rhombohedral LaAlO3 (space group R-3c, rhombohedral), strontium–hydrogen defect pair (Sr_{La}–H_{i}), charge 0, atom: Sr with 1 H at 2.27 Å, 12 O at 2.53 to 2.97 Å and 1 Al at 3.13 Å, part of the defect
functional: PBEsol ΔSCF on r2SCAN geometries
remark: such values missed their lab check, which had only other elements
core-level Sr 3d binding-energy shift (relative to Sr on La's site at charge -1): 0.12 eV